the gas-phase dissociative electron attachment e⁻ + MoOCl → MoO + Cl⁻ / B2GP-PLYP-D3(BJ)//ωB97X-D3(BJ) (remark: not checked against measurements) / thermochemical threshold energy at 0 K 1.28 eV
the gas-phase dissociative electron attachment e⁻ + ZrCl(OH)2 → Zr(OH)2⁻ + Cl / ωB97M-V//ωB97X-D3(BJ) (remark: not checked against measurements) / thermochemical threshold energy at 0 K 4.86 eV
dissociative ionization of gaseous SnF(NH2)3 into Sn(NH2)3 + F⁺ + 2 e⁻ by electron impact / B2GP-PLYP-D3(BJ)//ωB97X-D3(BJ) (remark: not checked against measurements) / thermochemical threshold energy at 0 K 22.34 eV
the gas-phase dissociative ionization e⁻ + ZnCl(OiPr) → Zn(OiPr)⁺ + Cl + 2 e⁻ / PBE0-D3(BJ)//ωB97X-D3(BJ) (remark: not checked against measurements) / thermochemical threshold energy at 0 K 12.46 eV